With HSE06, we obtain for the Cu_{Zr} defect in monoclinic zirconium dioxide (P21/c, #14) (charge 0, spin 1/2, about C1 symmetry, nucleus: Zr with 7 O at 2.05 to 2.28 Å, 2.11 Å from the atom with the most spin) (remark: hardly checked against measurements for such a metal; the isotropic part is numerically unsure by about 3 MHz; the isotropic part lacks core polarization) an isotropic ⁹¹Zr hyperfine coupling a of 11.5 MHz.